Simulation summary

We ran HSE06 hybrid DFT on LaRhPdSi2 [I-4m2, tetragonal] and found that its density of states N(E) averaged over approximately EF ± 0.4 eV is 0.559 states/eV per atom.
We ran DFT (PBEsol) on Mg substituting for Bi (11-fold site) in Au4AgIn3Bi2 [P3m1] (1 in 6) and found that its density of states N(E) averaged over approximately EF ± 0.4 eV is 0.371 states/eV per atom.
We ran r2SCAN meta-GGA on a neutral missing Sr atom (v(Sr)) in Sr2Rh4Sn3Bi [P-4m2, tetragonal] (supercell size: 30 atoms) and found that its density of states N(E) averaged over approximately EF ± 0.4 eV is 0.541 states/eV per atom.
When Ti2CoPd [Cmmm, orthorhombic] is calculated with r2SCAN meta-GGA, the density of states N(E) averaged over approximately EF ± 0.4 eV is 1.117 states/eV per atom, the Hill-averaged shear modulus GH is 50.16 GPa, the Young's modulus (Voigt–Reuss–Hill average) is 137.6 GPa, the Poisson's ratio νH in the Hill approximation is 0.371, the aggregate compressional wave velocity VP is 5.643 km s⁻¹ and the transverse sound velocity vt of the polycrystalline aggregate is 2.551 km s⁻¹.
We ran r2SCAN+rVV10 on Zr5Pb3As [P6_3/mcm, hexagonal] and found that its density of states N(E) averaged over approximately EF ± 0.4 eV is 0.473 states/eV per atom.
We ran r2SCAN+SOC on Ca2LaIn9 [P4/mmm, tetragonal] and found that its density of states N(E) averaged over approximately EF ± 0.4 eV is 0.473 states/eV per atom.
We ran DFT-LDA on a substitutional sodium impurity at the cobalt site in CoSn2 [#140] (1 in 8) and found that its density of states N(E) averaged over approximately EF ± 0.4 eV is 0.591 states/eV per atom.
When neutral Sn on the Ge site (Sn(Ge)) in ordered InSn0.5Ge0.5Te2 [P2/m, monoclinic] (supercell size: 32 atoms) is calculated with r2SCAN meta-GGA, the density of states N(E) averaged over approximately EF ± 0.4 eV is 0.387 states/eV per atom.
We ran r2SCAN meta-GGA on Co2AgS4 [I4_1/amd, tetragonal] and found that its density of states N(E) averaged over approximately EF ± 0.4 eV is 0.495 states/eV per atom.
When a Br-on-Te substitution (Br(Te)) (site 3 of 3) in TiPt2Se3Te3 [P3m1, trigonal] (1 out of 12) is calculated with optPBE-vdW, the density of states N(E) averaged over approximately EF ± 0.4 eV is 0.490 states/eV per atom, the spin polarization near EF is 21.76 %, the total spin magnetic moment of the cell is 1.448 μB and the max. atomic spin moment ms is 0.379 μB.
We ran v2-sregTM on neutral Hf on the Ni site (Hf(Ni)) in Hf4NiSi [P4/mcc, tetragonal] (supercell size: 24 atoms) and found that its density of states N(E) averaged over approximately EF ± 0.4 eV is 0.918 states/eV per atom.
When Al substituting for Ga (14-fold site) in YRuGa3 [Pm-3m] (1 in 18) is calculated with r2SCAN+rVV10, the density of states N(E) averaged over approximately EF ± 0.4 eV is 0.396 states/eV per atom.